{"compound": "a single Fe adatom at an A step (with a square microfacet) of Hf(0001)", "method": "RPBE", "remark": "the same calculation in r2SCAN+rVV10 missed its lab check on barriers; the program warned about an electronic state; functionals disagree on its spin; the slab's magnetism may be an artefact", "upper-terrace diffusion barrier (hopping) [eV]": 0.167, "diffusion barrier for hopping along the lower step edge [eV]": 0.727, "activation energy for hopping down over the step edge, starting at the upper edge [eV]": 0.449, "Ehrlich–Schwöbel barrier via hopping (saddle-point energy at the step minus that on the terrace) [eV]": 0.167, "activation energy for step descent via the exchange mechanism, starting at the upper edge [eV]": 0.449, "Ehrlich–Schwoebel barrier for exchange (step-descent saddle energy minus terrace saddle energy) [eV]": 0.167}
{"compound": "isolated Zn adatom at the B-type step (triangular microfacet) on Ag(111)", "method": "PBEsol", "remark": "the same calculation in r2SCAN+rVV10 missed its lab check on barriers", "upper-terrace diffusion barrier (hopping) [eV]": 0.070, "diffusion barrier for hopping along the lower step edge [eV]": 0.259, "activation energy for hopping down over the step edge, starting at the upper edge [eV]": 0.193, "Ehrlich–Schwöbel barrier via hopping (saddle-point energy at the step minus that on the terrace) [eV]": 0.126, "activation energy for step descent via the exchange mechanism, starting at the upper edge [eV]": 0.136, "Ehrlich–Schwoebel barrier for exchange (step-descent saddle energy minus terrace saddle energy) [eV]": 0.068}
{"compound": "lone Mg adatom at a step of Nb(110) whose edge runs along a close-packed row", "method": "r2SCAN+rVV10", "remark": "this method missed its lab check on barriers; the program warned about an electronic state; the slab's magnetism may be an artefact", "upper-terrace diffusion barrier (hopping) [eV]": 0.084, "activation energy for hopping down over the step edge, starting at the upper edge [eV]": 0.555, "Ehrlich–Schwöbel barrier via hopping (saddle-point energy at the step minus that on the terrace) [eV]": 0.583, "activation energy for step descent via the exchange mechanism, starting at the upper edge [eV]": 1.034, "Ehrlich–Schwoebel barrier for exchange (step-descent saddle energy minus terrace saddle energy) [eV]": 1.061}
{"compound": "a single Mn adatom at an A step (with a square microfacet) of Mg(0001)", "method": "RPBE", "remark": "the same calculation in r2SCAN+rVV10 missed its lab check on barriers; the adatom is metastable, as it's lower once it enters or rearranges the surface", "upper-terrace diffusion barrier (hopping) [eV]": 0.012, "diffusion barrier for hopping along the lower step edge [eV]": 0.326, "activation energy for hopping down over the step edge, starting at the upper edge [eV]": 0.211, "Ehrlich–Schwöbel barrier via hopping (saddle-point energy at the step minus that on the terrace) [eV]": 0.118, "activation energy for step descent via the exchange mechanism, starting at the upper edge [eV]": 0.009, "Ehrlich–Schwoebel barrier for exchange (step-descent saddle energy minus terrace saddle energy) [eV]": -0.084}
{"compound": "single Sb adatom at an A step (with a square microfacet) of Pd(111)", "method": "r2SCAN+rVV10", "remark": "this method missed its lab check on barriers; the slab's magnetism may be an artefact", "upper-terrace diffusion barrier (hopping) [eV]": 0.105, "diffusion barrier for hopping along the lower step edge [eV]": 0.509, "activation energy for hopping down over the step edge, starting at the upper edge [eV]": 0.874, "Ehrlich–Schwöbel barrier via hopping (saddle-point energy at the step minus that on the terrace) [eV]": 0.913, "activation energy for step descent via the exchange mechanism, starting at the upper edge [eV]": 0.107, "Ehrlich–Schwoebel barrier for exchange (step-descent saddle energy minus terrace saddle energy) [eV]": 0.146}
{"compound": "lone Ti adatom at a step of Rh(100) whose edge runs along a close-packed row", "method": "RPBE", "remark": "the same calculation in r2SCAN+rVV10 missed its lab check on barriers", "upper-terrace diffusion barrier (hopping) [eV]": 0.696, "diffusion barrier for hopping along the lower step edge [eV]": 0.645, "activation energy for hopping down over the step edge, starting at the upper edge [eV]": 1.191, "Ehrlich–Schwöbel barrier via hopping (saddle-point energy at the step minus that on the terrace) [eV]": 0.726, "activation energy for step descent via the exchange mechanism, starting at the upper edge [eV]": 0.657, "Ehrlich–Schwoebel barrier for exchange (step-descent saddle energy minus terrace saddle energy) [eV]": 0.191}
{"compound": "a single Al adatom at an A step (with a square microfacet), with Sb in every second site of its edge, of Al(111)", "method": "r2SCAN+rVV10", "remark": "this method missed its lab check on barriers; the adatom is metastable, as it's lower once it enters or rearranges the surface; the added element's arrangement is assumed", "upper-terrace diffusion barrier (hopping) [eV]": 0.048, "diffusion barrier for hopping along the lower step edge [eV]": 0.265, "activation energy for hopping down over the step edge, starting at the upper edge [eV]": 0.452, "Ehrlich–Schwöbel barrier via hopping (saddle-point energy at the step minus that on the terrace) [eV]": 0.590, "activation energy for step descent via the exchange mechanism, starting at the upper edge [eV]": 0.022, "Ehrlich–Schwoebel barrier for exchange (step-descent saddle energy minus terrace saddle energy) [eV]": 0.160}
{"compound": "lone Zn adatom at a B-type step edge on the Zn(0001) surface", "method": "PBEsol", "remark": "the same calculation in r2SCAN+rVV10 missed its lab check on barriers", "upper-terrace diffusion barrier (hopping) [eV]": 0.029, "diffusion barrier for hopping along the lower step edge [eV]": 0.279, "activation energy for hopping down over the step edge, starting at the upper edge [eV]": 0.010, "Ehrlich–Schwöbel barrier via hopping (saddle-point energy at the step minus that on the terrace) [eV]": -0.047, "activation energy for step descent via the exchange mechanism, starting at the upper edge [eV]": 0.044, "Ehrlich–Schwoebel barrier for exchange (step-descent saddle energy minus terrace saddle energy) [eV]": -0.013}
{"compound": "a single Bi adatom at an A step (with a square microfacet) of Cu(111)", "method": "RPBE", "remark": "the same calculation in r2SCAN+rVV10 missed its lab check on barriers", "upper-terrace diffusion barrier (hopping) [eV]": 0.041, "diffusion barrier for hopping along the lower step edge [eV]": 0.241, "activation energy for hopping down over the step edge, starting at the upper edge [eV]": 0.539, "Ehrlich–Schwöbel barrier via hopping (saddle-point energy at the step minus that on the terrace) [eV]": 0.411, "activation energy for step descent via the exchange mechanism, starting at the upper edge [eV]": 0.173, "Ehrlich–Schwoebel barrier for exchange (step-descent saddle energy minus terrace saddle energy) [eV]": 0.045}